Calculated properties

Calculations on a single H atom trapped in an O vacancy in low-density amorphous InGaZnO4 (4.75 g cm⁻³) (mean across sites, EF at CBM, reservoirs ½O2 and ½H2) with HSE06 (remark: a learned potential made the glass; not checked against measurements) yield a charged-state formation energy (q = +1) of 3.31 eV.
Calculations on (0001)-oriented wurtzite-type AlN between Mo-terminated MoN(0001) electrodes at zero bias (8 cation planes in the film, lattice mismatch taken up by straining the NiAs-type MoN, sharp-interface monodomain model) with HSE06 band edges on the r2SCAN+rVV10 line-up (remark: this method missed its lab check) yield an EC − EF at the interface that the polarisation points away from of 2.56 eV, a Φn (P pointing toward the interface) of 3.20 eV, a p-type SBH (polarization away from the interface) of 3.13 eV and a Φp (P pointing toward the interface) of 2.48 eV.
With r2SCAN+rVV10//rev-vdW-DF2, we obtain for the reaction Al(EtCp)I* → AlI* + (EtCp)* on Al/Ir-terminated IrAl(110) (remark: the same calculation in rev-vdW-DF2 missed its lab check) an activation energy (Ea) relative to the adsorbed reactant state of 0.38 eV.
Calculations on the reaction AsH3(g) → AsH2* + H* (dissociative adsorption; AsH2 goes to the Si atom and H to the Ge atom) at the two atoms of one dimer (bare Ge and bare Si) on clean Ge(001)-2×1 (2.56 nm² cell) with rev-vdW-DF2//r2SCAN+rVV10 (remark: r2SCAN+rVV10 missed its lab check on barriers) yield an activation barrier from the adsorbed state of 0.65 eV, an ETS relative to separated reactants of -0.08 eV and a reverse barrier height Eb,rev of 1.56 eV.
Calculations on gaseous InMe2(CH2Ph) with PBE0-D3(BJ) yield a dipole moment of 1.06 D, an energy of the highest occupied molecular orbital of -5.97 eV, a calculated E_gap (HOMO-LUMO) of 4.95 eV, a zero-point energy (ZPE) of 494.4 kJ/mol, a standard molar entropy at 298 K of 476 J/(mol K) and a harmonic frequency of the strongest IR band of 732 1/cm.
Calculations on Ti(N(CH3)2)2(C2H5)Cl adsorbed on Al-terminated Al3Ti(110) with rev-vdW-DF2 (remark: this method missed its lab check) yield a formation energy relative to Ti(s), CH4(g), NH3(g), HCl(g) and H2(g) of 0.83 eV.
With scalar-relativistic LDA, we obtain for a single gas-phase pair of neutral He and Hg atoms (lowest electronic state found, relative to the separated-atom limit) (remark: not checked against measurements) a two-body interaction energy at 1.4 Å separation of 5.270 eV, a two-body interaction energy at 1.5 Å separation of 3.715 eV, a two-body interaction energy at 1.6 Å separation of 2.640 eV, a two-body interaction energy at 1.8 Å separation of 1.345 eV, a two-body interaction energy at 2 Å separation of 0.677 eV and a two-body interaction energy at 2.2 Å separation of 0.327 eV.
Calculations on non-polar orthorhombic (Pbcn) ZrO2 with Sc on 12.5% of the cation sites and Ta on 12.5% of the cation sites (stress-free, one quasi-random Zr24Sc4Ta4O64 cell) with HSE06 on r2SCAN+rVV10 geometries (remark: not checked against measurements) yield an energy relative to the polar orthorhombic Pca2_1 phase of 0.5 meV per formula unit.